Computed values

crystal  space group  method  remark  E_mix (ref. Rb3KI4 and Cs3KI4, both Cmmm) [meV atom⁻¹]
Cs2RbKI4  Cmmm  LDA  doubtful: it includes the strain energy of another functional's geometry  12.62